Calculated properties

- GaN (gallium nitride) [F-43m], in tension along [111], other stresses relaxed: GGA-PBEsol Cauchy stress at 1% tensile strain 3.59 GPa, Cauchy stress at 2.5% tensile strain 8.78 GPa, Cauchy stress at 5% tensile strain 17.0 GPa, Cauchy stress at 7.5% tensile strain 24.1 GPa, Cauchy stress at 10% tensile strain 29.9 GPa, Cauchy stress at 12.5% tensile strain 33.3 GPa
- Mo [Im-3m], ordered alloy with Ta on 1 of 16 Mo sites, neutral Mo15Ta cell of symmetry Pm-3m, in tension along [100], other stresses relaxed: r²SCAN Cauchy stress at 13.4% tensile strain 31.2 GPa, Cauchy stress at 15% tensile strain 30.8 GPa, Cauchy stress at 17.5% tensile strain 29.4 GPa
- TiN [Fm-3m], ordered alloy with Nb on 1 of 8 Ti sites, neutral Ti7NbN8 cell of symmetry Fm-3m, in tension along [100], other stresses relaxed: GGA-PBEsol Cauchy stress at 15% tensile strain 35.1 GPa, Cauchy stress at 17.5% tensile strain 34.1 GPa
- AlAs (aluminum arsenide) [F-43m], in tension along [221], other stresses relaxed: GGA-PBEsol Cauchy stress at 15% tensile strain 12.7 GPa, Cauchy stress at 17.5% tensile strain 13.7 GPa, Cauchy stress at 20% tensile strain 14.2 GPa, Cauchy stress at 22.5% tensile strain 13.9 GPa
- Ru (ruthenium) [P6_3/mmc], ordered alloy with nickel at a site fraction x = 1/16 on the ruthenium sublattice, neutral Ru15Ni cell of symmetry P-6m2, in tension along [0001], other stresses relaxed: r²SCAN (remark: run without spin, though a magnetic state lies lower at the highest stress) Cauchy stress at 1% tensile strain 5.43 GPa, Cauchy stress at 2.5% tensile strain 13.0 GPa, Cauchy stress at 5% tensile strain 24.3 GPa, Cauchy stress at 7.5% tensile strain 33.4 GPa, Cauchy stress at 8.8% tensile strain 36.3 GPa, Cauchy stress at 10% tensile strain 37.3 GPa
- AlN (aluminum nitride) [P6_3mc], ordered alloy with boron at a site fraction x = 1/4 on the aluminum sublattice, wurtzite structure, neutral Al3BN4 cell of symmetry Cm, B fills whole (0001) planes, in tension along [0001], other stresses relaxed: GGA-PBEsol (remark: the cell distorts with no load, and only one orientation of that was followed; B has broken a bond, so the cell is no longer wurtzite) Cauchy stress at 15% tensile strain 50.5 GPa, Cauchy stress at 17.5% tensile strain 52.4 GPa, Cauchy stress at 20% tensile strain 51.4 GPa, Cauchy stress at 22.5% tensile strain 46.7 GPa
- BaF2 (barium fluoride) [Fm-3m], fluorite-type structure, in tension along [100], other stresses relaxed: GGA-PBEsol (remark: past the first instability in r2SCAN) Cauchy stress at 17.5% tensile strain 13.2 GPa, Cauchy stress at 20% tensile strain 15.3 GPa, Cauchy stress at 22.5% tensile strain 17.3 GPa, Cauchy stress at 25% tensile strain 19.3 GPa, Cauchy stress at 27.5% tensile strain 21.2 GPa, Cauchy stress at 30% tensile strain 22.9 GPa
- PtAl2 (platinum dialuminide) [Fm-3m], fluorite-type structure, in uniaxial strain normal to (110), lateral lattice held: RPBE (remark: past the first instability in r2SCAN) Cauchy stress at 18% tensile strain 21.0 GPa, Cauchy stress at 21% tensile strain 21.6 GPa, Cauchy stress at 24% tensile strain 21.4 GPa, Cauchy stress at 27% tensile strain 20.5 GPa
- Cu [Fm-3m], ordered alloy with Cd on 1 of 16 Cu sites, neutral Cu15Cd cell of symmetry Im-3m, in tension along [110], other stresses relaxed: RPBE Cauchy stress at 1% tensile strain 1.04 GPa, Cauchy stress at 2.5% tensile strain 2.19 GPa, Cauchy stress at 5% tensile strain 3.34 GPa, Cauchy stress at 6.2% tensile strain 3.57 GPa, Cauchy stress at 6.7% tensile strain 3.60 GPa, Cauchy stress at 7.1% tensile strain 3.62 GPa
- W (tungsten) [Im-3m], ordered alloy with platinum at a site fraction x = 1/16 on the tungsten sublattice, neutral W15Pt cell of symmetry Pm-3m, in tension along [100], other stresses relaxed: r²SCAN Cauchy stress at 1% tensile strain 3.51 GPa, Cauchy stress at 2.5% tensile strain 8.24 GPa, Cauchy stress at 5% tensile strain 14.7 GPa, Cauchy stress at 7.5% tensile strain 19.4 GPa, Cauchy stress at 10% tensile strain 22.0 GPa, Cauchy stress at 12.5% tensile strain 23.1 GPa
- GeTe [R3m], polar rhombohedral structure, in tension along [2-1-10], other stresses relaxed: RPBE Cauchy stress at 1% tensile strain 0.55 GPa, Cauchy stress at 2.5% tensile strain 1.37 GPa
- In2O3 (indium oxide) [Ia-3], bixbyite-type structure, in tension along [111], other stresses relaxed: GGA-PBEsol Cauchy stress at 13.8% tensile strain 13.8 GPa, Cauchy stress at 15% tensile strain 13.4 GPa
- CuPd [Pm-3m], in tension along [111], other stresses relaxed: GGA-PBEsol (remark: past the first instability in r2SCAN) Cauchy stress at 25% tensile strain 18.2 GPa
- ZrB2 [P6/mmm], AlB2-type structure, in tension along [2-1-10], other stresses relaxed: r²SCAN (remark: past the first instability in r2SCAN) Cauchy stress at 27.5% tensile strain 59.6 GPa, Cauchy stress at 30% tensile strain 59.0 GPa, Cauchy stress at 32.5% tensile strain 57.6 GPa
- ZrN (zirconium nitride) [Fm-3m], in uniaxial strain normal to (111), lateral lattice held: RPBE (remark: past the first instability in r2SCAN) Cauchy stress at 36% tensile strain 72.5 GPa, Cauchy stress at 39% tensile strain 74.4 GPa, Cauchy stress at 42% tensile strain 75.5 GPa, Cauchy stress at 45% tensile strain 75.8 GPa, Cauchy stress at 48% tensile strain 75.2 GPa, Cauchy stress at 51% tensile strain 73.6 GPa
- Pd2Si (palladium silicide) [P-62m], Fe2P-type structure, in tension along [10-10], other stresses relaxed: GGA-PBEsol (remark: past the first instability in r2SCAN) Cauchy stress at 50% tensile strain 18.5 GPa, Cauchy stress at 52.5% tensile strain 18.7 GPa, Cauchy stress at 53.8% tensile strain 18.7 GPa, Cauchy stress at 55% tensile strain 14.4 GPa